Calculated properties

| crystal | space group | case | functional | pair separation r(Cu–Ti) for the most stable structure identified [angstrom] |
|---|---|---|---|---|
| Al | Fm-3m | Cu-Ti pair (Cu on Al's site and Ti on Al's site), 108-atom host supercell | DFT-r2SCAN | 4.85 |